First-principles data

Compound; Symmetry; Theory; Mean separation ⟨d⟩ between silver and its 8 closest neighbors [angstrom]; Mean separation ⟨d⟩ between gold and its 8 closest neighbors [angstrom]
monoclinic Ag2Al3AuLa12Zn6; #12; DFT (r2SCAN); 3.289; 3.237